formula & method & remark & Ti_Mo–V_Mo pair migration barrier along [1-10] [eV] & Ti_Mo–V_Mo pair migration barrier along [11-3] [eV] & Ti interstitial/interstitialcy migration energy, [1-10] direction [eV] & Ti interstitial/interstitialcy migration energy, [11-3] direction [eV] \\
\hline
Ti diffusion along the Σ11 (332)[1-10] symmetric tilt grain boundary in bcc Mo & r²SCAN & this method missed its lab check & 1.89 & 1.53 & 1.05 & 0.65 \\